LDA gives monoclinic W3MoS4Te2Se2 (Pm) (remark: doubtful: it includes the strain energy of another functional's geometry) an energy of mixing from W3MoS4Se4 and W3MoS4Te4 in the Pm structure of -1.269 meV/atom.